Calculated properties

Calculations on triclinic Ag4C2S5O (P1) with DFT (PBEsol) (remark: doubtful: the cell and its end members may not have kept one structure) yield an energy of mixing from Ag2CO3 and Ag2CS3 in the P21/m structure of -9.414 meV/atom.